Simulation summary

Within scalar-relativistic MP2, an isolated Na⁰–Ca⁰ atom pair (collision treated classically, repulsive wall only, lowest state found, as a function of relative translational energy) (remark: not checked against measurements) is found to have a MTCS at 100 eV of 2.98 Å², a MTCS at 300 eV of 1.50 Å², a MTCS at 1000 eV of 0.689 Å² and a MTCS at 3000 eV of 0.285 Å². an isolated S⁰–Pt⁰ atom pair (collision treated classically, repulsive wall only, lowest state found, as a function of relative translational energy) was studied in scalar-relativistic CCSD(T) (remark: not checked against measurements), where its MTCS at 100 eV equals 3.97 Å², its MTCS at 300 eV equals 2.57 Å² and its MTCS at 1000 eV equals 1.39 Å². an isolated Na⁰–Rh⁰ atom pair (collision treated classically, repulsive wall only, lowest state found, as a function of relative translational energy) was studied in scalar-relativistic PBE0 (remark: not checked against measurements), where its MTCS at 100 eV equals 3.34 Å², its MTCS at 300 eV equals 1.98 Å², its MTCS at 1000 eV equals 0.983 Å² and its MTCS at 3000 eV equals 0.466 Å². an isolated Se⁰–Rb⁰ atom pair (collision treated classically, repulsive wall only, lowest state found, as a function of relative translational energy) was studied in scalar-relativistic Hartree-Fock (remark: not checked against measurements), where its MTCS at 100 eV equals 4.77 Å², its MTCS at 300 eV equals 2.83 Å², its MTCS at 1000 eV equals 1.48 Å² and its MTCS at 3000 eV equals 0.775 Å². Within scalar-relativistic MP2, an isolated N⁰–Ti⁰ atom pair (collision treated classically, repulsive wall only, lowest state found, as a function of relative translational energy) (remark: not checked against measurements) is found to have a MTCS at 100 eV of 1.93 Å², a MTCS at 300 eV of 1.15 Å², a MTCS at 1000 eV of 0.526 Å² and a MTCS at 3000 eV of 0.211 Å². Within scalar-relativistic PBE0, an isolated pair of neutral Ge and Sn atoms (lowest electronic state found, classical scattering by the repulsive part of the potential, by centre-of-mass energy) (remark: not checked against measurements) is found to have a MTCS at 100 eV of 4.50 Å², a MTCS at 300 eV of 2.91 Å², a MTCS at 1000 eV of 1.64 Å² and a MTCS at 3000 eV of 0.856 Å². an isolated Si⁰–Xe⁰ atom pair (collision treated classically, repulsive wall only, lowest state found, as a function of relative translational energy) was studied in scalar-relativistic r2SCAN (remark: not checked against measurements), where its MTCS at 100 eV equals 4.64 Å², its MTCS at 300 eV equals 2.61 Å², its MTCS at 1000 eV equals 1.29 Å² and its MTCS at 3000 eV equals 0.607 Å². an isolated Tc⁰–Ta⁰ atom pair (collision treated classically, repulsive wall only, lowest state found, as a function of relative translational energy) was studied in scalar-relativistic LDA (remark: not checked against measurements), where its MTCS at 100 eV equals 4.52 Å², its MTCS at 300 eV equals 3.14 Å², its MTCS at 1000 eV equals 1.89 Å² and its MTCS at 3000 eV equals 1.07 Å².